Calculated properties

Compound	Symmetry	System	Theory	Result
hexagonal strontium nickelate	-	-	a learned potential, harmonic, on a structure that the potential relaxed and DFT didn't	minimum optical mode frequency at Γ from a machine-learning force field (MLFF, imaginary modes negative) -37 1/cm; highest Γ-point phonon frequency without LO-TO splitting (machine-learning potential) 687 1/cm; lowest cell-doubling zone-boundary phonon frequency (MLIP, imaginary modes shown as negative) -71 1/cm; largest imaginary phonon frequency from a machine-learning potential (given as negative, 0 if none) -71 1/cm; MLIP maximum phonon frequency 687 1/cm
Mg2InNbO6	R3, rhombohedral	-	a learned potential, harmonic, on a structure that the potential relaxed and DFT didn't	minimum optical mode frequency at Γ from a machine-learning force field (MLFF, imaginary modes negative) 170 1/cm; highest Γ-point phonon frequency without LO-TO splitting (machine-learning potential) 775 1/cm; lowest cell-doubling zone-boundary phonon frequency (MLIP, imaginary modes shown as negative) 108 1/cm; largest imaginary phonon frequency from a machine-learning potential (given as negative, 0 if none) 0 1/cm; MLIP maximum phonon frequency 847 1/cm; average vibrational frequency calculated with a machine-learned force field 381 1/cm
NaNi3O6	C2/m, monoclinic	-	a learned potential, harmonic, on a structure that the potential relaxed and DFT didn't	minimum optical mode frequency at Γ from a machine-learning force field (MLFF, imaginary modes negative) 126 1/cm; highest Γ-point phonon frequency without LO-TO splitting (machine-learning potential) 661 1/cm; lowest cell-doubling zone-boundary phonon frequency (MLIP, imaginary modes shown as negative) 36 1/cm; largest imaginary phonon frequency from a machine-learning potential (given as negative, 0 if none) 0 1/cm; MLIP maximum phonon frequency 671 1/cm; average vibrational frequency calculated with a machine-learned force field 422 1/cm
YNb2N4	C2/m, monoclinic	-	PET-MAD, harmonic (on a structure that the potential relaxed and DFT didn't)	minimum optical mode frequency at Γ from a machine-learning force field (MLFF, imaginary modes negative) 109 1/cm; highest Γ-point phonon frequency without LO-TO splitting (machine-learning potential) 708 1/cm; lowest cell-doubling zone-boundary phonon frequency (MLIP, imaginary modes shown as negative) 51 1/cm; largest imaginary phonon frequency from a machine-learning potential (given as negative, 0 if none) 0 1/cm; MLIP maximum phonon frequency 708 1/cm; average vibrational frequency calculated with a machine-learned force field 341 1/cm
Li2Lu2Cu2P3	P-3m1, trigonal	-	a learned potential, harmonic, on a structure that the potential relaxed and DFT didn't	minimum optical mode frequency at Γ from a machine-learning force field (MLFF, imaginary modes negative) 66 1/cm; highest Γ-point phonon frequency without LO-TO splitting (machine-learning potential) 424 1/cm; lowest cell-doubling zone-boundary phonon frequency (MLIP, imaginary modes shown as negative) 37 1/cm; largest imaginary phonon frequency from a machine-learning potential (given as negative, 0 if none) 0 1/cm; MLIP maximum phonon frequency 447 1/cm; average vibrational frequency calculated with a machine-learned force field 236 1/cm
gamma-trizinc diphosphate	-	element: Zn	a learned potential, harmonic, on a structure that the potential relaxed and DFT didn't	minimum optical mode frequency at Γ from a machine-learning force field (MLFF, imaginary modes negative) 73 1/cm; highest Γ-point phonon frequency without LO-TO splitting (machine-learning potential) 1150 1/cm; lowest cell-doubling zone-boundary phonon frequency (MLIP, imaginary modes shown as negative) 40 1/cm; largest imaginary phonon frequency from a machine-learning potential (given as negative, 0 if none) 0 1/cm; MLIP maximum phonon frequency 1212 1/cm; average vibrational frequency calculated with a machine-learned force field 467 1/cm
Cs3MgH5	P4/mmm, tetragonal	-	PET-MAD, harmonic (on a structure that the potential relaxed and DFT didn't)	minimum optical mode frequency at Γ from a machine-learning force field (MLFF, imaginary modes negative) 30 1/cm; highest Γ-point phonon frequency without LO-TO splitting (machine-learning potential) 1068 1/cm; lowest cell-doubling zone-boundary phonon frequency (MLIP, imaginary modes shown as negative) 19 1/cm; largest imaginary phonon frequency from a machine-learning potential (given as negative, 0 if none) 0 1/cm; MLIP maximum phonon frequency 1115 1/cm; average vibrational frequency calculated with a machine-learned force field 441 1/cm
Pd4Se	Cmcm, orthorhombic	-	a learned potential, harmonic, on a structure that the potential relaxed and DFT didn't	minimum optical mode frequency at Γ from a machine-learning force field (MLFF, imaginary modes negative) 53 1/cm; highest Γ-point phonon frequency without LO-TO splitting (machine-learning potential) 241 1/cm; lowest cell-doubling zone-boundary phonon frequency (MLIP, imaginary modes shown as negative) 18 1/cm; largest imaginary phonon frequency from a machine-learning potential (given as negative, 0 if none) 0 1/cm; MLIP maximum phonon frequency 265 1/cm; average vibrational frequency calculated with a machine-learned force field 149 1/cm
Li4OI2	I4/mmm	-	PET-MAD, harmonic (on a structure that the potential relaxed and DFT didn't)	minimum optical mode frequency at Γ from a machine-learning force field (MLFF, imaginary modes negative) 63 1/cm; highest Γ-point phonon frequency without LO-TO splitting (machine-learning potential) 575 1/cm; lowest cell-doubling zone-boundary phonon frequency (MLIP, imaginary modes shown as negative) 27 1/cm; largest imaginary phonon frequency from a machine-learning potential (given as negative, 0 if none) 0 1/cm; MLIP maximum phonon frequency 643 1/cm; average vibrational frequency calculated with a machine-learned force field 243 1/cm
CsBaBiF6	P21/m, monoclinic	-	PET-MAD, harmonic (on a structure that the potential relaxed and DFT didn't)	minimum optical mode frequency at Γ from a machine-learning force field (MLFF, imaginary modes negative) 38 1/cm; highest Γ-point phonon frequency without LO-TO splitting (machine-learning potential) 444 1/cm; lowest cell-doubling zone-boundary phonon frequency (MLIP, imaginary modes shown as negative) 9 1/cm; largest imaginary phonon frequency from a machine-learning potential (given as negative, 0 if none) 0 1/cm; MLIP maximum phonon frequency 457 1/cm; average vibrational frequency calculated with a machine-learned force field 176 1/cm
silver indium pyrophosphate	P21/c, monoclinic	element: Ag	a learned potential, harmonic, on a structure that the potential relaxed and DFT didn't	minimum optical mode frequency at Γ from a machine-learning force field (MLFF, imaginary modes negative) 38 1/cm; highest Γ-point phonon frequency without LO-TO splitting (machine-learning potential) 1269 1/cm; lowest cell-doubling zone-boundary phonon frequency (MLIP, imaginary modes shown as negative) 35 1/cm; largest imaginary phonon frequency from a machine-learning potential (given as negative, 0 if none) 0 1/cm; MLIP maximum phonon frequency 1291 1/cm; average vibrational frequency calculated with a machine-learned force field 478 1/cm